First-principles data

Cu₆BSn₂ (space group Fm3̄m, no. 225) was studied in HSE06 hybrid DFT, where its theoretical VBM–CBM gap equals 0.00 eV.
Within HSE06 hybrid DFT, Cd₅Ag (space group P4/mmm, no. 123) is found to have a theoretical VBM–CBM gap of 0.00 eV.
NaAcTe₂ (space group P6₃/mmc, no. 194) was studied in GGA-PBEsol, where its theoretical VBM–CBM gap equals 1.33 eV.
MgCu₂SnSe₄ (space group I4̄, no. 82) was studied in MS0, where its theoretical VBM–CBM gap equals 0.19 eV.